Calculated properties

According to r²SCAN, Sc4SiC2Sb (space group P-6m2) has an abs(C_Q) for Sb of 481 MHz and a Sb NQR frequency ν_NQR (highest line) of 144 MHz.